First-principles data

Ti<sub>6</sub>AlSn (P-3m1); PBEsol; volume: 16.8 Å3/atom
LaBiO<sub>2</sub>Se (P2<sub>1</sub>/m); HSE06; volume: 21.1 Å3/atom
Ta3In (P4/mmm); r2SCAN+D3(BJ); volume: 18.4 Å3/atom
CaMg<sub>6</sub>Gd (P-6m2); r2SCAN; volume: 26.0 Å3/atom